N/Rh(100) (fcc Rh) at 7.8 N atoms/nm² after random deposition and annealing (mean of 2 samples, 116 Å² surface cell) was studied in r2SCAN (remark: not checked against measurements), where its share of surface-reflected electrons that conserve k∥ equals 0.38 and its R_inter (fraction of electrons reflected into another band) equals 0.44.
Within r2SCAN, hcp Ru(10-11) surface with a single Cl adatom per surface supercell (cut with its top layer 0.34 Å above the next, 105 Å² surface cell) (remark: not checked against measurements) is found to have a share of surface-reflected electrons that conserve k∥ of 0.80 and a R_inter (fraction of electrons reflected into another band) of 0.56.
bcc Mo(100) under a graphene monolayer (159 Å² surface cell) was studied in r2SCAN (remark: not checked against measurements; the bare face reconstructs in this cell), where its share of surface-reflected electrons that conserve k∥ equals 0.74 and its R_inter (fraction of electrons reflected into another band) equals 0.37.
Within r2SCAN, Si-terminated fluorite CoSi2(111) with one adsorbed Ta atom per cell (cut with its top layer 0.77 Å above the next (Co) layer, 147 Å² surface cell) (remark: not checked against measurements) is found to have a share of surface-reflected electrons that conserve k∥ of 0.60 and a R_inter (fraction of electrons reflected into another band) of 0.45.